DFT results

crystal; space group; case; functional; remark; mean atomic volume [Å^3/atom]
MoSSe; P-6m2; -1% uniaxial strain along [0001]; GFN1-xTB (tight binding); doubtful: it relaxed to a cell whose proportions differ from the given one's by over 8%; 18.8
SnGeSi₂O₈; Cmm2; -1% biaxial strain in the (001) plane; MACE-MPA-0 (machine-learned potential); -; 9.4